Simulation summary

ReWMo2P4I4 (Pm) by r2SCAN+D3(BJ) => avg. distance from W to its 8 NNs 2.701 Å, avg. distance from Re to its 8 NNs 2.697 Å
Re2WMoTe8 (Pm) by PBE+D3(BJ) => avg. distance from W to its 8 NNs 2.783 Å, avg. distance from Re to its 8 NNs 2.768 Å